Simulation summary

Crystal	Case	Functional	Remark	Result
amorphous In-Ga-O with In:Ga = 1:5	Ga atom (bonded to 4 O; 2.64 Å from the defect) at an O vacancy holding one H (charge -1; as H on metal; the missing O was bonded to 3 Ga; nearest metals Ga at 1.8 Å, Ga at 1.8 Å, Ga at 2.0 Å, Ga at 3.3 Å and Ga at 3.6 Å)	HSE06 on r2SCAN geometries	such values missed their lab check; a learned potential made the glass; metals trap two of the electrons, and in HSE06 such forms are almost never as stable as charge +1	quadrupole coupling C_Q of ⁷¹Ga 12.0 MHz
glassy Ga2O3	Ga atom (bonded to 4 O; 3.24 Å from the defect) at an O vacancy holding one H (charge -1; as H on metal; the missing O was bonded to 3 Ga; nearest metals Ga at 1.6 Å, Ga at 1.9 Å, Ga at 2.1 Å, Ga at 3.2 Å and Ga at 3.4 Å)	LAK on r2SCAN geometries	such values missed their lab check; a learned potential made the glass; metals trap two of the electrons	quadrupole coupling C_Q of ⁷¹Ga -16.3 MHz
amorphous Ga-Zn-O with Ga:Zn = 2:1	Ga atom (bonded to 4 O; 3.81 Å from the defect) at interstitial H (charge -1; as a hydroxyl; nearest metals Ga at 2.4 Å, Zn at 2.5 Å, Ga at 2.7 Å, Zn at 2.8 Å and Ga at 2.9 Å)	HSE06 on r2SCAN geometries	such values missed their lab check; a learned potential made the glass; metals trap two of the electrons; includes a lasting rearrangement of the glass	quadrupole coupling C_Q of ⁷¹Ga -18.1 MHz
amorphous Ga-Zn-O with Ga:Zn = 5:1	Ga atom (bonded to 4 O; 3.58 Å from the defect) at interstitial H (charge -1; as a hydroxyl; nearest metals Ga at 2.3 Å, Ga at 2.5 Å, Ga at 2.6 Å, Zn at 2.7 Å and Ga at 2.9 Å)	r2SCAN meta-GGA	such values missed their lab check; a learned potential made the glass; metals trap two of the electrons; the sign means little, as η is near 1	quadrupole coupling C_Q of ⁷¹Ga -17.9 MHz; field-gradient asymmetry η 0.99